Relaxed structures from a DFT study of Ge on Si's site at the C core of the Frank partial of vacancy type in SiC (P63mc)

They can include metastable forms and reference structures, such as a clean host or a free molecule. Learned potentials proposed many of the starting structures, and made any amorphous part.

The defect in the dipole's cell (C360GeSi359, charge +1, net moment 1 μB), relaxed in r2SCAN:
720
Lattice="15.9459 -19.0004 0.0069 16.0182 19.0004 0.1043 0 0 12.3107" pbc="T T T"
C 15.899 -14.164 0.018
Si 17.693 -13.536 0.043
Si 15.937 -10.964 0.033
C 15.942 -9.072 0.037
Si 3.462 0.326 0.022
C 3.548 2.271 0.037
C 17.712 -11.621 0.05
Si 21.257 -10.86 0.074
C 21.256 -8.979 0.069
Si 19.476 -8.421 0.06
Si 24.802 -8.033 0.074
C 19.49 -6.537 0.069
Si 15.998 -5.933 0.052
Si 21.245 -5.857 0.077
C 16.053 -4.063 0.075
C 21.263 -3.993 0.09
Si 12.588 -3.368 0.051
Si 17.813 -3.436 0.091
C 17.889 -1.563 0.125
C 12.731 -1.539 0.112
Si 11.03 -0.914 0.123
Si 16.153 -0.939 0.118
Si 21.365 -0.909 0.141
C 16.123 0.927 0.145
Si 14.388 1.543 0.135
C 8.953 2.935 0.115
Si 5.343 3.021 0.081
C 14.282 3.402 0.12
C 19.483 3.423 0.138
Si 10.729 3.756 0.116
Si 21.239 3.991 0.139
Si 16.025 4.056 0.123
C 5.348 4.942 0.072
C 10.68 5.608 0.103
Si 7.101 5.775 0.089
C 16.002 5.929 0.108
C 21.267 5.851 0.104
Si 12.454 6.377 0.103
Si 17.765 6.574 0.107
C 7.122 7.672 0.08
C 12.467 8.253 0.091
C 17.766 8.468 0.09
Si 10.66 8.686 0.086
Si 15.991 9.082 0.089
C 10.666 10.565 0.072
C 11.059 0.877 0.15
Ge 9.166 1.014 0.208
Si 19.536 1.554 0.197
C 21.271 0.919 0.287
C 8.051 -3.389 1.327
Si 8.003 -5.275 1.429
Si 6.106 0.455 1.366
C 25.254 0.464 1.358
C 16.756 -16.74 1.546
C 13.222 -14.038 1.531
C 9.727 -11.109 1.522
Si 13.283 -10.83 1.548
C 7.949 -8.405 1.495
Si 11.526 -8.172 1.529
C 11.547 -6.294 1.528
C 6.184 -5.677 1.486
Si 9.865 -3.086 1.535
C 2.637 -2.887 1.486
Si 4.467 -2.28 1.48
Si 24.232 -1.101 1.544
Si 0.749 0.335 1.522
Si 27.175 0.531 1.505
C 18.598 -14.174 1.587
Si 15.018 -13.483 1.554
Si 20.377 -13.467 1.617
C 15.039 -11.568 1.566
C 20.391 -11.553 1.612
Si 18.598 -10.975 1.594
C 18.601 -9.081 1.595
C 13.275 -8.941 1.553
C 23.928 -8.739 1.614
Si 16.834 -8.451 1.582
Si 22.122 -8.291 1.61
C 16.857 -6.565 1.592
C 22.126 -6.427 1.614
Si 13.362 -5.852 1.565
Si 18.621 -5.931 1.608
Si 23.873 -5.704 1.607
C 18.661 -4.06 1.627
C 13.431 -4.003 1.591
C 23.851 -3.885 1.602
Si 15.21 -3.427 1.615
Si 20.409 -3.399 1.635
Si 25.504 -2.973 1.601
C 29.111 -2.932 1.588
Si 13.582 -0.932 1.65
C 4.379 -0.329 1.565
C 30.87 -0.302 1.596
C 6.282 2.417 1.634
C 27.353 2.52 1.589
Si 2.627 2.906 1.572
Si 29.171 3.028 1.615
Si 23.867 3.799 1.583
C 8.012 5.24 1.64
C 23.924 5.643 1.595
C 13.362 5.835 1.644
C 18.633 5.934 1.649
Si 25.745 5.996 1.614
Si 9.768 6.105 1.64
Si 15.12 6.536 1.645
Si 20.408 6.51 1.641
C 9.794 7.984 1.628
Si 7.98 8.387 1.619
C 15.121 8.423 1.631
C 20.414 8.392 1.623
Si 23.99 8.71 1.609
Si 13.329 8.943 1.628
Si 18.655 9.083 1.626
C 13.322 10.842 1.614
C 18.648 10.984 1.613
Si 11.515 11.301 1.609
Si 22.209 11.409 1.606
Si 16.864 11.639 1.612
C 11.501 13.215 1.599
C 16.851 13.563 1.601
Si 13.223 14.09 1.595
Si 18.651 14.185 1.598
Si 14.969 16.758 1.59
C 15.304 -1.561 1.652
C 20.501 -1.54 1.672
C 10.014 -1.248 1.682
Si 18.744 -0.935 1.67
C 13.566 0.913 1.675
C 18.693 0.929 1.723
Si 11.827 1.489 1.683
Si 16.957 1.562 1.688
Si 7.998 3.345 1.656
C 11.662 3.305 1.658
C 16.886 3.438 1.665
C 22.081 3.361 1.683
Si 13.402 3.984 1.657
Si 18.634 4.058 1.672
C 8.784 -0.26 1.803
Si 22.162 1.517 1.866
C 7.431 -0.732 2.053
Si 7.221 -2.549 2.799
Si 24.471 1.275 2.842
Si 8.858 -7.88 3.03
C 8.862 -5.99 2.992
Si 5.334 -4.94 3.024
C 5.375 -2.974 2.999
C 14.022 -16.689 3.051
Si 15.848 -16.087 3.08
C 15.898 -14.163 3.096
Si 17.692 -13.535 3.121
Si 12.372 -13.302 3.069
C 17.711 -11.621 3.128
C 12.381 -11.391 3.083
Si 15.937 -10.964 3.11
Si 10.635 -10.584 3.064
C 15.942 -9.072 3.115
C 21.256 -8.978 3.147
C 10.609 -8.698 3.063
Si 14.186 -8.375 3.097
Si 19.476 -8.421 3.138
C 14.215 -6.5 3.106
C 19.49 -6.537 3.147
C 24.806 -6.165 3.146
Si 15.998 -5.933 3.13
Si 10.69 -5.615 3.061
Si 26.527 -5.265 3.144
C 10.756 -3.754 3.08
Si 12.588 -3.367 3.127
Si 22.999 -3.311 3.139
C 26.497 -3.337 3.139
Si 28.158 -2.332 3.121
C 23.161 -1.415 3.113
C 1.683 -0.307 3.066
C 28.047 -0.27 3.071
Si 3.512 0.335 3.102
Si 29.937 0.358 3.124
C 3.552 2.27 3.116
C 24.686 3.092 3.103
Si 26.532 3.322 3.133
Si 23.066 6.325 3.143
C 23.071 8.197 3.146
C 21.309 10.847 3.148
Si 14.179 11.555 3.15
Si 19.546 11.594 3.15
C 14.154 13.497 3.137
C 19.545 13.521 3.138
Si 15.936 14.193 3.138
C 15.906 16.124 3.131
Si 17.729 16.764 3.137
Si 21.257 -10.858 3.152
Si 24.803 -8.033 3.152
Si 21.245 -5.857 3.154
C 16.053 -4.063 3.153
C 21.263 -3.993 3.168
Si 17.813 -3.436 3.169
C 17.889 -1.563 3.202
C 12.738 -1.537 3.187
Si 11.042 -0.913 3.198
Si 16.153 -0.939 3.195
Si 21.365 -0.909 3.218
C 11.033 0.884 3.225
C 16.124 0.927 3.223
Si 14.389 1.543 3.213
C 8.953 2.841 3.193
Si 5.348 2.988 3.159
C 14.283 3.402 3.198
C 19.483 3.424 3.216
Si 10.722 3.739 3.193
Si 21.24 3.991 3.216
Si 16.025 4.056 3.201
C 5.349 4.928 3.155
C 26.592 5.242 3.153
C 10.675 5.595 3.18
Si 7.097 5.773 3.172
C 16.002 5.929 3.186
C 21.267 5.851 3.182
Si 12.452 6.372 3.181
Si 17.765 6.574 3.185
C 7.12 7.671 3.161
C 12.465 8.25 3.169
C 17.766 8.468 3.168
Si 10.659 8.685 3.165
Si 21.32 8.955 3.158
Si 15.991 9.081 3.167
C 10.666 10.564 3.15
C 15.978 10.985 3.154
Si 9.229 0.999 3.284
Si 19.536 1.554 3.274
C 21.271 0.919 3.365
C 8.051 -3.381 4.408
C 25.254 0.464 4.436
Si 8.003 -5.27 4.508
C 16.755 -16.74 4.622
C 13.222 -14.038 4.609
Si 15.018 -13.483 4.632
C 15.038 -11.568 4.644
C 9.726 -11.109 4.6
Si 13.283 -10.83 4.626
C 13.275 -8.941 4.63
C 7.949 -8.403 4.572
Si 11.526 -8.171 4.607
C 11.546 -6.293 4.606
Si 13.362 -5.852 4.642
C 6.185 -5.675 4.564
Si 9.87 -3.082 4.611
C 2.643 -2.882 4.566
Si 4.478 -2.28 4.56
Si 24.232 -1.101 4.621
Si 0.745 0.336 4.592
Si 27.175 0.531 4.583
Si 2.625 2.907 4.646
C 18.596 -14.174 4.664
Si 20.374 -13.465 4.688
C 20.39 -11.552 4.688
Si 18.597 -10.974 4.671
C 18.6 -9.081 4.672
C 23.928 -8.739 4.691
Si 16.834 -8.451 4.659
Si 22.123 -8.292 4.688
C 16.857 -6.565 4.669
C 22.126 -6.427 4.692
Si 18.621 -5.931 4.686
Si 23.873 -5.704 4.685
C 18.661 -4.06 4.705
C 13.431 -4.002 4.668
C 23.851 -3.885 4.68
Si 15.21 -3.427 4.693
Si 20.409 -3.399 4.713
Si 25.504 -2.973 4.679
C 29.11 -2.932 4.666
C 15.304 -1.561 4.73
C 20.501 -1.54 4.75
Si 13.583 -0.933 4.729
Si 18.744 -0.935 4.747
C 4.424 -0.322 4.651
C 30.867 -0.301 4.671
C 6.288 2.397 4.708
C 27.353 2.52 4.667
Si 29.171 3.028 4.693
Si 8.01 3.321 4.728
C 11.661 3.302 4.735
C 16.886 3.438 4.743
Si 23.867 3.798 4.66
Si 13.401 3.983 4.735
Si 18.634 4.058 4.75
C 8.015 5.221 4.712
C 23.924 5.643 4.672
C 13.361 5.833 4.722
C 18.633 5.934 4.727
Si 25.745 5.996 4.692
Si 9.768 6.099 4.717
Si 15.12 6.536 4.722
Si 20.408 6.51 4.718
C 9.794 7.98 4.705
Si 7.98 8.387 4.697
C 15.121 8.422 4.708
C 20.414 8.393 4.7
Si 23.99 8.71 4.686
Si 13.328 8.941 4.705
Si 18.655 9.083 4.704
C 13.322 10.841 4.691
C 18.648 10.985 4.692
Si 11.515 11.301 4.687
Si 22.209 11.41 4.684
Si 16.864 11.64 4.69
C 11.501 13.215 4.677
C 16.853 13.565 4.679
Si 13.222 14.09 4.673
Si 18.653 14.187 4.677
Si 14.968 16.758 4.667
C 10.044 -1.244 4.75
C 8.834 -0.233 4.814
C 13.561 0.912 4.751
C 18.694 0.929 4.8
Si 11.823 1.487 4.761
Si 16.958 1.562 4.766
C 22.082 3.361 4.761
Si 22.162 1.517 4.944
C 7.514 -0.722 5.094
Si 6.1 0.487 5.086
Si 7.248 -2.559 5.905
Si 24.471 1.276 5.92
C 14.023 -16.689 6.129
Si 12.371 -13.302 6.147
Si 10.635 -10.584 6.142
C 10.609 -8.698 6.141
Si 8.859 -7.879 6.108
C 8.862 -5.989 6.069
Si 10.69 -5.613 6.139
Si 5.34 -4.938 6.104
C 5.388 -2.966 6.079
C 1.659 -0.311 6.136
C 28.049 -0.27 6.149
Si 15.849 -16.087 6.158
C 15.898 -14.164 6.173
Si 17.692 -13.536 6.199
C 17.711 -11.621 6.206
C 12.381 -11.391 6.161
Si 15.937 -10.964 6.188
Si 21.258 -10.862 6.229
C 15.942 -9.072 6.192
C 21.257 -8.98 6.224
Si 14.187 -8.375 6.175
Si 19.477 -8.422 6.216
Si 24.803 -8.033 6.229
C 14.216 -6.5 6.183
C 19.491 -6.537 6.224
C 24.807 -6.165 6.224
Si 15.998 -5.933 6.208
Si 21.245 -5.857 6.232
Si 26.527 -5.265 6.222
C 16.053 -4.063 6.23
C 21.263 -3.993 6.246
C 10.756 -3.751 6.158
Si 12.589 -3.367 6.206
Si 17.813 -3.436 6.246
Si 22.999 -3.311 6.217
C 26.498 -3.337 6.216
Si 28.158 -2.332 6.199
C 23.161 -1.415 6.191
Si 3.462 0.327 6.179
Si 29.94 0.358 6.202
C 3.546 2.271 6.192
Si 5.337 3.022 6.237
C 24.686 3.092 6.181
Si 26.532 3.322 6.211
C 5.346 4.94 6.227
C 26.592 5.242 6.231
Si 7.102 5.767 6.245
Si 23.066 6.325 6.22
C 7.122 7.667 6.235
C 12.465 8.249 6.247
C 23.072 8.197 6.223
C 17.766 8.468 6.246
Si 10.659 8.683 6.242
Si 21.32 8.955 6.235
Si 15.991 9.081 6.245
C 10.666 10.563 6.228
C 21.309 10.847 6.225
C 15.978 10.986 6.231
Si 14.179 11.554 6.227
Si 19.548 11.596 6.228
C 14.154 13.496 6.214
C 19.549 13.524 6.216
Si 15.935 14.192 6.216
C 15.904 16.122 6.208
Si 17.724 16.76 6.214
C 17.89 -1.563 6.28
C 12.74 -1.537 6.267
Si 11.042 -0.916 6.283
Si 16.154 -0.939 6.273
Si 21.365 -0.91 6.296
C 11.035 0.882 6.307
C 16.123 0.927 6.299
Si 14.388 1.543 6.29
C 8.953 2.837 6.271
C 14.282 3.402 6.275
C 19.483 3.423 6.293
Si 10.723 3.737 6.272
Si 21.24 3.991 6.294
Si 16.025 4.056 6.279
C 10.675 5.593 6.258
C 16.002 5.929 6.264
C 21.267 5.851 6.26
Si 12.452 6.371 6.259
Si 17.765 6.574 6.262
C 21.271 0.919 6.443
Si 9.234 0.997 6.377
Si 19.536 1.554 6.352
C 8.055 -3.388 7.498
Si 6.112 0.451 7.544
C 25.254 0.464 7.514
C 7.949 -8.405 7.648
C 6.187 -5.676 7.642
Si 8.006 -5.273 7.59
C 2.639 -2.885 7.642
Si 4.471 -2.278 7.64
C 16.756 -16.74 7.701
C 18.597 -14.175 7.742
C 13.222 -14.038 7.687
Si 15.017 -13.483 7.71
C 15.038 -11.568 7.722
C 9.727 -11.109 7.677
Si 18.598 -10.975 7.749
Si 13.283 -10.83 7.704
C 13.275 -8.941 7.708
Si 16.834 -8.451 7.737
Si 11.526 -8.172 7.684
C 16.857 -6.565 7.747
C 11.548 -6.295 7.682
Si 13.363 -5.852 7.72
C 13.432 -4.003 7.745
Si 9.867 -3.078 7.691
C 29.111 -2.932 7.743
Si 24.232 -1.101 7.699
C 4.383 -0.326 7.716
Si 0.749 0.336 7.678
Si 27.175 0.531 7.661
C 27.353 2.52 7.744
Si 2.627 2.906 7.729
Si 23.867 3.799 7.738
C 23.924 5.643 7.75
Si 14.969 16.759 7.746
Si 20.376 -13.468 7.772
C 20.391 -11.554 7.767
C 18.601 -9.082 7.75
C 23.928 -8.74 7.768
Si 22.123 -8.292 7.765
C 22.126 -6.427 7.769
Si 18.621 -5.931 7.763
Si 23.873 -5.704 7.763
C 18.661 -4.06 7.782
C 23.851 -3.885 7.758
Si 15.211 -3.427 7.77
Si 20.409 -3.399 7.791
Si 25.504 -2.973 7.756
C 15.307 -1.561 7.807
C 20.501 -1.54 7.828
C 10.023 -1.238 7.825
Si 13.587 -0.933 7.807
Si 18.744 -0.935 7.825
C 30.87 -0.301 7.751
C 13.565 0.912 7.828
Si 11.826 1.487 7.842
Si 16.957 1.562 7.843
C 6.278 2.409 7.785
Si 29.171 3.028 7.771
Si 8.004 3.318 7.807
C 11.662 3.302 7.813
C 16.886 3.438 7.821
C 22.082 3.361 7.838
Si 13.401 3.983 7.812
Si 18.634 4.058 7.827
C 8.015 5.221 7.788
C 13.361 5.833 7.8
C 18.633 5.933 7.804
Si 25.745 5.996 7.769
Si 9.767 6.098 7.794
Si 15.12 6.536 7.8
Si 20.408 6.51 7.796
C 9.794 7.98 7.782
Si 7.98 8.386 7.773
C 15.121 8.422 7.786
C 20.414 8.393 7.778
Si 23.99 8.71 7.763
Si 13.328 8.941 7.783
Si 18.655 9.083 7.781
C 13.322 10.841 7.768
C 18.648 10.986 7.769
Si 11.515 11.301 7.764
Si 22.21 11.41 7.762
Si 16.864 11.64 7.768
C 11.502 13.215 7.754
C 16.853 13.564 7.756
Si 13.223 14.09 7.751
Si 18.652 14.187 7.755
C 8.797 -0.207 7.904
C 18.693 0.929 7.878
Si 22.162 1.517 8.022
C 7.442 -0.721 8.165
Si 7.234 -2.508 8.969
Si 24.471 1.275 8.997
C 8.866 -5.999 9.145
C 14.022 -16.689 9.206
Si 15.848 -16.087 9.236
Si 12.372 -13.302 9.225
C 12.381 -11.392 9.238
Si 10.636 -10.585 9.219
C 10.611 -8.7 9.218
Si 8.86 -7.884 9.184
Si 10.692 -5.616 9.214
Si 5.341 -4.933 9.18
C 10.76 -3.756 9.231
C 5.383 -2.965 9.155
C 1.684 -0.307 9.219
C 28.047 -0.27 9.226
C 15.898 -14.163 9.251
Si 17.692 -13.536 9.276
C 17.711 -11.621 9.283
Si 15.937 -10.964 9.266
Si 21.257 -10.859 9.306
C 15.942 -9.072 9.27
C 21.256 -8.978 9.302
Si 14.187 -8.375 9.252
Si 19.476 -8.421 9.293
Si 24.803 -8.034 9.307
C 14.215 -6.5 9.261
C 19.49 -6.537 9.302
C 24.806 -6.165 9.301
Si 15.998 -5.933 9.285
Si 21.245 -5.857 9.31
Si 26.527 -5.265 9.299
C 16.053 -4.063 9.308
C 21.263 -3.993 9.323
Si 12.59 -3.367 9.282
Si 17.813 -3.436 9.325
Si 22.999 -3.311 9.295
C 26.497 -3.337 9.294
Si 28.158 -2.332 9.277
C 12.741 -1.538 9.34
C 23.161 -1.415 9.268
Si 11.045 -0.913 9.348
Si 3.514 0.337 9.262
Si 29.937 0.358 9.279
C 3.553 2.271 9.272
Si 5.35 2.984 9.319
C 24.686 3.092 9.259
Si 26.532 3.322 9.289
C 5.35 4.925 9.308
C 26.592 5.242 9.308
C 10.676 5.595 9.335
Si 7.097 5.771 9.319
C 16.002 5.929 9.341
C 21.267 5.851 9.337
Si 23.066 6.325 9.298
Si 12.452 6.372 9.336
Si 17.765 6.574 9.34
C 7.121 7.67 9.31
C 12.465 8.25 9.324
C 23.072 8.196 9.301
C 17.767 8.468 9.323
Si 10.659 8.685 9.319
Si 21.32 8.955 9.313
Si 15.991 9.082 9.322
C 10.666 10.564 9.305
C 21.309 10.846 9.302
C 15.979 10.986 9.309
Si 14.179 11.555 9.305
Si 19.548 11.597 9.305
C 14.154 13.497 9.292
C 19.549 13.524 9.294
Si 15.937 14.194 9.293
C 15.906 16.124 9.286
Si 17.729 16.765 9.293
C 17.89 -1.563 9.358
Si 16.153 -0.939 9.352
Si 21.365 -0.91 9.374
C 11.039 0.885 9.383
C 16.124 0.927 9.377
Si 9.231 0.992 9.425
Si 14.389 1.542 9.368
Si 19.536 1.554 9.43
C 8.955 2.84 9.352
C 14.283 3.402 9.353
C 19.483 3.423 9.371
Si 10.721 3.738 9.35
Si 21.239 3.991 9.372
Si 16.025 4.056 9.356
C 21.271 0.919 9.52
C 8.064 -3.414 10.554
C 25.254 0.464 10.592
C 7.949 -8.405 10.727
C 6.186 -5.679 10.719
Si 8.009 -5.284 10.661
C 2.642 -2.881 10.721
Si 4.477 -2.274 10.713
Si 0.746 0.336 10.747
Si 27.175 0.531 10.739
C 16.756 -16.739 10.777
C 18.597 -14.174 10.819
C 13.222 -14.038 10.764
Si 15.018 -13.483 10.787
Si 20.376 -13.466 10.842
C 15.039 -11.568 10.8
C 20.391 -11.552 10.842
C 9.727 -11.11 10.755
Si 18.598 -10.974 10.826
Si 13.283 -10.83 10.781
C 18.6 -9.081 10.828
C 13.275 -8.941 10.785
C 23.928 -8.739 10.846
Si 16.833 -8.451 10.814
Si 22.122 -8.292 10.843
Si 11.526 -8.172 10.762
C 16.857 -6.565 10.825
C 22.126 -6.427 10.847
C 11.547 -6.294 10.76
Si 13.362 -5.852 10.798
Si 18.621 -5.931 10.841
Si 23.873 -5.704 10.84
C 13.431 -4.003 10.824
C 23.851 -3.885 10.835
Si 15.209 -3.427 10.848
Si 9.872 -3.091 10.762
Si 25.504 -2.973 10.834
C 29.11 -2.932 10.821
Si 24.232 -1.101 10.777
C 4.421 -0.318 10.806
C 30.868 -0.301 10.826
C 27.353 2.52 10.822
Si 2.627 2.907 10.803
Si 29.172 3.028 10.849
Si 23.867 3.799 10.816
C 23.923 5.643 10.828
Si 25.745 5.996 10.847
Si 7.98 8.387 10.85
Si 23.99 8.709 10.841
C 13.322 10.842 10.846
C 18.648 10.985 10.846
Si 11.514 11.301 10.842
Si 22.209 11.409 10.839
Si 16.865 11.64 10.845
C 11.501 13.215 10.832
C 16.853 13.565 10.834
Si 13.222 14.09 10.828
Si 18.654 14.189 10.832
Si 14.968 16.758 10.822
C 18.661 -4.06 10.86
Si 20.409 -3.399 10.868
C 15.303 -1.561 10.886
C 20.501 -1.54 10.905
C 10.039 -1.252 10.891
Si 13.58 -0.933 10.886
Si 18.744 -0.935 10.903
C 8.817 -0.268 10.899
C 13.566 0.913 10.906
Si 11.827 1.489 10.917
Si 16.957 1.562 10.921
C 6.295 2.398 10.864
Si 8.005 3.343 10.875
C 11.662 3.305 10.892
C 16.886 3.438 10.898
C 22.081 3.361 10.916
Si 13.401 3.984 10.89
Si 18.634 4.058 10.905
C 8.012 5.238 10.86
C 13.362 5.835 10.877
C 18.633 5.934 10.882
Si 9.768 6.104 10.87
Si 15.12 6.536 10.877
Si 20.408 6.51 10.873
C 9.794 7.984 10.859
C 15.121 8.422 10.863
C 20.414 8.392 10.855
Si 13.329 8.943 10.86
Si 18.655 9.083 10.859
C 18.693 0.929 10.956
C 7.487 -0.774 11.133
Si 22.161 1.517 11.1
Si 6.11 0.473 11.262
Si 7.246 -2.568 12.013
Si 24.471 1.276 12.075
C 8.864 -5.997 12.226
C 5.386 -2.969 12.229
C 14.023 -16.689 12.284
Si 15.849 -16.087 12.313
Si 12.372 -13.302 12.302
C 12.381 -11.392 12.316
Si 10.635 -10.585 12.297
C 10.61 -8.699 12.296
Si 14.187 -8.375 12.33
Si 8.859 -7.883 12.264
C 14.215 -6.5 12.339
Si 10.69 -5.616 12.295
Si 5.338 -4.939 12.256
C 10.756 -3.755 12.314
C 23.161 -1.415 12.346
C 1.658 -0.311 12.292
C 28.049 -0.27 12.304
C 24.686 3.092 12.336
C 24.806 -6.164 12.379
Si 26.527 -5.265 12.377
Si 22.999 -3.311 12.372
C 26.498 -3.337 12.372
Si 28.158 -2.332 12.354
Si 29.94 0.359 12.357
Si 26.532 3.322 12.366
C 26.592 5.242 12.386
Si 23.066 6.324 12.376
C 23.072 8.196 12.379
Si 21.32 8.955 12.391
C 21.309 10.846 12.381
C 15.978 10.986 12.386
Si 14.179 11.555 12.382
Si 19.547 11.595 12.383
C 14.153 13.496 12.369
C 19.547 13.522 12.371
Si 15.935 14.192 12.371
C 15.903 16.122 12.363
Si 17.723 16.76 12.368
